We ran SevenNet-0 (machine-learned potential) on HfPtBi [I4mm] and found that its wavenumber of the lowest-lying optical phonon at the Brillouin zone centre (negative if imaginary) is 55.75 1/cm.
When the (0 1 0) surface plane of ordered Ta0.5Nb0.5P [Pc] (9.4 Å thin film) is calculated with PBEsol, the surface energy σ is 2.6 J/m².
When the (0 0 1) surface plane of W2MoSi6 [Fmmm] (13.6 Å thin film) is calculated with rev-vdW-DF2 (remark: doubtful: it includes the strain energy of another functional's geometry), the surface energy σ is 2.6 J/m².
We ran PBE on a neutral silicon vacancy (VSi) (next to 2 Cr, 3 Mo and 5 Si) in MoCr2Si6 [C222] (36-atom simulation cell) and found that its mean outward displacement of first-shell atoms from the defect site is -0.051 Å and its greatest distance moved by any host atom is 0.191 Å.
We ran r²SCAN on Sb substituting for Si (site 3 of 5) in Si5C2Ge3 [Cm] (1 in 15) and found that its D(E) averaged from about 0.4 eV below to about 0.4 eV above E_F is 0.158 states/eV per atom.
When the (1 0 0) surface plane of CoNiCu2 [I-4m2] (3.5 Å thin film) is calculated with PBEsol, the vacuum work function is 4.8 eV.
We ran PBEsol on a neutral oxygen self-interstitial (O_i) in alpha-PbO2-type GeO2 [Pbcn] (24-atom simulation cell) and found that its greatest distance moved by any host atom is 0.476 Å.
We ran PET-OMAD-S (machine-learned potential) on the (0 1 0) surface plane of AlInGa4As6 [Cm] (12.2 Å thin film) and found that its surface energy σ is 0.6 J/m².
We ran PBE on VNbO4 [Imm2] and found that its formation energy from the elements is -2.5 eV per atom.
We ran PBEsol on the (10-10) surface plane of AuZn [P63/mmc] (6.8 Å thin film) and found that its vacuum work function is 4.2 eV.
When the (1 0 1) surface plane of low cristobalite (SiO2) (8.0 Å thin film) is calculated with LDA, the E_vac − E_CBM is 3.5 eV. Measurements on SiO2 (amorphous) find an electron affinity of 0.9 eV (298 K).
We ran PBE+D3(BJ) on a 2D form of tetradymite-type Sb2SeTe2 [R-3m] (layer count 1) and found that its valence band maximum below the vacuum level is 4.9 eV.
We ran PBEsol on lead substituting for aluminum (PbAl) (site 3 of 3) in ordered Ga0.5Al1.5BN3 [Cm] (site fraction 1/9) and found that its total magnetization of the cell is 0.999 μB and its largest single-site spin moment (m_max) is 0.195 μB.
We ran vdW-DF on bismuth substituting for tin (BiSn) in BaSnF4 [P4/nmm] (site fraction 1/4) and found that its theoretical widest band gap in the vicinity of the Fermi level is 2.653 eV and its theoretical highest occupied to lowest unoccupied eigenvalue gap is 0.000 eV.
When Sb substituting for Ta (site 4 of 4) in Ta8N5 [P4/mmm] (12.5% Sb) is calculated with AM05, the D(E) averaged from about 0.4 eV below to about 0.4 eV above E_F is 0.464 states/eV per atom.
When boron substituting for carbon (BC) (site 2 of 2) in Si3CGe2 [Cm] (B doping level: 16.7%) is calculated with LDA, the D(E) averaged from about 0.4 eV below to about 0.4 eV above E_F is 0.116 states/eV per atom.
We ran MACE-MPA-0 (machine-learned potential) on hydrogen substituting for oxygen (HO) (site 4 of 4) in KLaTi2O6 [Pmm2] (site fraction 1/24) and found that its ΔE_sub is 3.3 eV.
We ran PBEsol+U on cobalt substituting for lithium (CoLi) (site 1 of 3) in Li4H3O3Br [P21/m] (Co doping level: 12.5%) and found that its total magnetization of the cell is 2 μB and its largest single-site spin moment (m_max) is 1.867 μB.
We ran PBE on the (001) surface of Ni2Ge [Pnma] (10.9 Å film) and found that its D(E) averaged from about 0.2 eV below to about 0.2 eV above E_F is 0.540 states/eV per atom.
When a neutral tantalum-on-molybdenum antisite (TaMo) in a sheet of TaMoS4 (36-atom simulation cell) is calculated with PBEsol, the vacuum work function is 6.0 eV.
We ran PBE on the (1 0 0) surface plane of ordered Sn0.25Si0.25Ge0.5 [Pmn21] (H-terminated 4.1 Å slab) (remark: doubtful: it includes the strain energy of another functional's geometry) and found that its excess energy per unit surface area vs. the bulk and free H2 molecules is 0.285 J/m².
We ran PBEsol on nitrogen substituting for oxygen (NO) (next to 1 Ti) in ordered PbZr0.5Ti0.5O3 [P4mm] (N doping level: 8.33%) and found that its unit-cell parameter a is 5.633 Å, its lattice parameter c is 4.264 Å, its mean separation between the doped site and its nearest neighbour (NN) is 1.879 Å and its volumetric strain based on volume per atom is -0.021 %.
We ran r²SCAN on ordered Sr0.5Ca0.5TiO3 [Fm-3m] and found that its average volume per atom is 12 A^3/atom.
When a 2D form of ordered Sb2Se0.5Te2.5 [P2/m] (layer count 1) is calculated with RPBE+D3, the E_vac − E_CBM is 3.9 eV.
We ran LDA on the (1 1 0) surface plane of zinc-blende GaP [F-43m] (5.8 Å thin film) and found that its valence band maximum below the vacuum level is 5.5 eV. Experimentally, it has an ionisation energy of 5.98 eV (single crystal, (110) face, 1x1 surface).
We ran PBE on niobium substituting for titanium (NbTi) in TiW2 [P-3m1] (site fraction 1/9) (remark: doubtful: it includes the strain energy of another functional's geometry) and found that its ΔE_sub is 0.1 eV.
When the (110) surface of C [Fd-3m] (3.8 Å film, hydrogen-capped) is calculated with HSE06@PBE, the theoretical VBM–CBM gap is 3.6 eV. Experiment gives bulk C (diamond, Fd-3m) a band gap of 5.6 eV (300 K).
When the (010) surface of TiVSi4 [Amm2] (5.2 Å film) is calculated with AM05, the D(E) averaged from about 0.2 eV below to about 0.2 eV above E_F is 0.729 states/eV per atom.
We ran PBEsol+D3 on a 2D form of ordered InTe0.5Se0.5 [P3m1] (layer count 1) (remark: doubtful) and found that its E_vac − E_CBM is 4.5 eV.
When a neutral Si vacancy in ZnSiH6 [Imma] (32-atom cell, from the pure elements) is calculated with PBE, the E_form is -0.2 eV.
We ran mBJ on arsenic substituting for selenium (AsSe) in ordered CdS0.5Se0.5 [P3m1] (11.1% As doping, -2.4% biaxial strain in the (0001) plane) and found that its total magnetization of the cell is 1 μB and its largest single-site spin moment (m_max) is 0.306 μB.
We ran PBEsol on a (110) slab of TiO2 (about 8 Å thick, with selenium in place of the outermost oxygen) and found that its vacuum work function is 4.4 eV.